- Ag2 Al7 Sc3 (R-3m, #166): DFT-r2SCAN unscreened plasma energy of free electrons 3.58 eV, least unscreened plasma energy over polarisations 3.41 eV, lowest plasmon 14.57 eV, sunlight absorbed by an opaque piece 42 %, daylight through a 10 nm film 17 %, width of hyperbolic range 0.00 eV
- Ag9 Bi1 In2 (P4/mmm, #123): DFT-r2SCAN unscreened plasma energy of free electrons 6.60 eV, least unscreened plasma energy over polarisations 5.79 eV, plasmonic quality −ε1/ε2 at 633 nm 1.7, sunlight absorbed by an opaque piece 20 %, daylight through a 10 nm film 31 %, width of hyperbolic range 0.00 eV
- LaPtAuCd2 (I4mm): DFT-r2SCAN unscreened plasma energy of free electrons 4.80 eV, least unscreened plasma energy over polarisations 4.57 eV, lowest plasmon 9.96 eV, plasmonic quality −ε1/ε2 at 633 nm 0.39, sunlight absorbed by an opaque piece 35 %, daylight through a 10 nm film 39 %
- Fe1 Hf1 Mn1 Ti1 (F-43m, #216): DFT-r2SCAN unscreened plasma energy of free electrons 5.72 eV, lowest plasmon 15.38 eV, sunlight absorbed by an opaque piece 43 %, daylight through a 10 nm film 30 %, mean interband ε2 from 800 to 2500 nm 19
- As2 Pt1 Sc6 (P-62m, #189): DFT-r2SCAN unscreened plasma energy of free electrons 2.17 eV, least unscreened plasma energy over polarisations 1.42 eV, lowest plasmon 15.00 eV, plasmonic quality −ε1/ε2 at 633 nm 0.17, sunlight absorbed by an opaque piece 51 %, daylight through a 10 nm film 41 %
- Tc3Pt (P63/mmc): DFT-r2SCAN unscreened plasma energy of free electrons 5.45 eV, least unscreened plasma energy over polarisations 5.00 eV, lowest plasmon 19.23 eV, sunlight absorbed by an opaque piece 35 %, daylight through a 10 nm film 7 %, width of hyperbolic range 0.00 eV
- Cu6 Ga1 Sn1 (Pmm2, #25): DFT-r2SCAN unscreened plasma energy of free electrons 7.91 eV, least unscreened plasma energy over polarisations 7.50 eV, lowest plasmon 14.81 eV, plasmonic quality −ε1/ε2 at 633 nm 1.6, sunlight absorbed by an opaque piece 25 %, daylight through a 10 nm film 48 %
- Cu6 Ga5 Zr3 (Immm, #71): DFT-r2SCAN unscreened plasma energy of free electrons 3.28 eV, least unscreened plasma energy over polarisations 2.49 eV, lowest plasmon 15.07 eV, plasmonic quality −ε1/ε2 at 633 nm 0.01, sunlight absorbed by an opaque piece 43 %, daylight through a 10 nm film 27 %
- Ag4 Ba5 In1 (P4/mmm, #123): DFT-r2SCAN unscreened plasma energy of free electrons 3.54 eV, least unscreened plasma energy over polarisations 2.83 eV, lowest plasmon 6.67 eV, sunlight absorbed by an opaque piece 46 %, daylight through a 10 nm film 42 %, width of hyperbolic range 0.00 eV
- VMo5B4 (P4/m): DFT-r2SCAN unscreened plasma energy of free electrons 5.01 eV, least unscreened plasma energy over polarisations 3.79 eV, plasmonic quality −ε1/ε2 at 633 nm 0.19, sunlight absorbed by an opaque piece 37 %, daylight through a 10 nm film 21 %, width of hyperbolic range 0.00 eV
- Ga1 Mg1 Rh1 Zr1 (F-43m, #216): DFT-r2SCAN unscreened plasma energy of free electrons 3.78 eV, lowest plasmon 13.92 eV, sunlight absorbed by an opaque piece 44 %, daylight through a 10 nm film 28 %, mean interband ε2 from 800 to 2500 nm 39
- As1 Ba1 Pt2 Sn1 (P2_1/m, #11): DFT-r2SCAN unscreened plasma energy of free electrons 4.08 eV, least unscreened plasma energy over polarisations 2.33 eV, lowest plasmon 12.19 eV, plasmonic quality −ε1/ε2 at 633 nm 0.46, sunlight absorbed by an opaque piece 42 %, daylight through a 10 nm film 36 %
- CuZn6Ga (P4/mmm): DFT-r2SCAN unscreened plasma energy of free electrons 9.88 eV, least unscreened plasma energy over polarisations 9.44 eV, lowest plasmon 12.68 eV, plasmonic quality −ε1/ε2 at 633 nm 3.9, sunlight absorbed by an opaque piece 11 %, daylight through a 10 nm film 23 %
- ordered Ba0.5Sr0.5In3 (Pmm2, #25): DFT-r2SCAN unscreened plasma energy of free electrons 4.48 eV, least unscreened plasma energy over polarisations 1.65 eV, lowest plasmon 10.43 eV, plasmonic quality −ε1/ε2 at 633 nm 0.13, sunlight absorbed by an opaque piece 35 %, daylight through a 10 nm film 19 %
- Bi5 Sn2 Sr4 (P2/m, #10): r2SCAN+rVV10 unscreened plasma energy of free electrons 3.99 eV, least unscreened plasma energy over polarisations 3.39 eV, lowest plasmon 11.32 eV, plasmonic quality −ε1/ε2 at 633 nm 0.52, sunlight absorbed by an opaque piece 43 %, daylight through a 10 nm film 39 %
- La2 P1 Sn1 (Cmcm, #63): r2SCAN+rVV10 unscreened plasma energy of free electrons 2.24 eV, least unscreened plasma energy over polarisations 1.66 eV, lowest plasmon 12.87 eV, sunlight absorbed by an opaque piece 60 %, daylight through a 10 nm film 36 %, width of hyperbolic range 0.00 eV